Br-site Cl (Cl_{Br}) in InSb2O4Br (space group P4/mmm) (1 out of 4) was studied in hybrid DFT (HSE06), where its calculated maximum gap around the Fermi energy equals 1.783 eV and its calculated HOMO-LUMO gap equals 1.783 eV.